First-principles data

Compound; Space group; Case; Theory; Remark; Isotropic ⁶⁹Ga hyperfine coupling a [MHz]; Axial ⁶⁹Ga hyperfine coupling b (A∥ = a + 2b) [MHz]
wurtzite GaN; P63mc, no. 186; Ga antisite on the N site, charge 0, spin 1, about C3v symmetry, nucleus: Ga with 3 N at 1.96 to 1.97 Å and 1 Ga at 2.22 Å, 2.22 Å from the atom with the most spin; PBEsol on HSE06 geometries; the isotropic part lacks core polarization; -61.1; -0.42